Calculated properties

Crystal; System; Method; Remark; net Bader charge of the hafnium atom in the ground state [e]; Q_Bader of Hf (final state, incl. core-hole charge) [e]
fluorinated monoclinic HfO2(001), with 7.6 bridging F per nm²; "surface Hf atom (bonded to 4 O and 2 F, and to C of the adsorbate; 1.1 Å below the adsorbate-free surface's top heavy atom) beside intact adsorbed CO, coverage 0.95 per nm²"; r2SCAN on r2SCAN+rVV10 geometries; "one of several forms of this termination; the surface is metastable, as it has a lower form"; 2.64; 2.81